Calculated properties

When an O atom (bonded to 1 In and 2 Ga at 1.84 to 2.16 Å) in amorphous InGaZnO4 (a-InGaZnO4) (quenched, defect-free, sample ID 2) is calculated with HSE06 on r²SCAN geometries (remark: such values missed their lab check; a learned potential made the glass), the ¹⁷O quadrupolar coupling constant C_Q is 5.04 MHz.